Crystal, Symmetry, System, Method, Calculated minimum direct band gap [eV]
CuInSiS4, I-4, -, MS0, 1.880
ordered ZnGePSb0.5As0.5, P1, +1.6% biaxial strain in the (001) plane, DD-RSH-CAM+SOC, 0.952
ordered Mg0.6Zn0.4S, C2/m, -, GW (G0W0 from r2SCAN), 2.742
ordered FrTlI1.5Br0.5, Pm, -, DFT-HSE06, 3.811